With r2SCAN, we obtain for ScNiB2 (space group Pnma) a density of 5.06 g/cm³, an energy above competing phases of 95 meV/atom, a cohesive energy of 5.90 eV/atom and a states at Fermi level of 0.44 per eV per atom. Calculations on cobalt(III) fluoride (space group No. 15) (transition: Néel) with r²SCAN fit to orders, Monte Carlo yield a Néel temperature by the fit to orders of 427 K. In the lab, CoF3 (R-3c) shows a Néel temperature of 460 K (Mössbauer spectroscopy).